Simulation summary

At the HSE (33% exact exchange) defect energies in mass action level, GaSb doped to 10^20.15 cm⁻³ with zinc and grown at 700 °C with the anion chemical potential a fraction 0.75 of the way from the anion-poor to the anion-rich limit (remark: in holes, at the solubility limit) shows a log10 of the doping limit per cm³ of 20.53.

At the VASP (PBEsol with hybrid band edges) level, GaAs doped to 10^19.15 cm⁻³ with beryllium and grown at 1000 °C with the anion chemical potential a fraction 0.7 of the way from the anion-poor to the anion-rich limit (remark: in holes, at the solubility limit) shows a log10 of the doping limit per cm³ of 20.36.

At the VASP (PBEsol with hybrid band edges) level, aluminum-doped 4H-SiC with a doping concentration of 10^19.2 cm⁻³, annealed at 1200 °C after growth at 1600 °C, an anion share of 1 and a hydrogen pressure of 10^−1 bar (remark: hydrogen from H2 or its compound with the anion, whichever gives it the lower chemical potential; in holes, at the solubility limit) shows a log10 of the doping limit per cm³ of 17.01.

At the HSE (33% exact exchange) defect energies in mass action level, SnS doped to 10^20.2 cm⁻³ with sodium and grown at 700 °C with the anion chemical potential a fraction 1 of the way from the anion-poor to the anion-rich limit (remark: in holes, at the solubility limit) shows a log10 of the doping limit per cm³ of 20.23.

At the HSE06 defect energies with mass action level, MoSe₂ doped to 10^20.7 cm⁻³ with niobium and grown at 1100 °C with the anion chemical potential a fraction 0.6 of the way from the anion-poor to the anion-rich limit (remark: in holes, at the solubility limit) shows a log10 of the doping limit per cm³ of 20.94.